Computed values

Compound & Space group & Case & Theory & Remark & Closest Zr···Zr contact [Å] & Smallest separation between any zirconium atom and its nearest silicon neighbour [Å] & Closest Si···Si contact [Å] \\
\hline
ZrSi2 & #63 & Si randomly substituted for Zr, defect-to-lattice-site ratio 5.9:100, corresponding to 18% of the zirconium positions & GGA-PBEsol & many defects may have changed form on relaxing; not fully relaxed & 3.43 & 2.63 & 2.26 \\